DFT results

compound	method	remark	static permittivity of the film along the normal
Fm-3m CaF2(111) on I4/mmm WSi2(110)	r2SCAN+rVV10	this method missed its lab check	6.92
silicon nitride (10$\bar{1}$0) (P31c)/tungsten carbide (10$\bar{1}$1) (P$\bar{6}$m2) interface	r2SCAN+rVV10	this method missed its lab check	7.85
calcium hydroxide (0001) (P$\bar{3}$m1)/palladium(111) (Fm$\bar{3}$m) interface	r2SCAN+rVV10	this method missed its lab check	4.31
strontium hafnate (101) (Pnma)/ruthenium(10$\bar{1}$0) (P6$_3$/mmc) interface	r2SCAN+rVV10	this method missed its lab check	27.9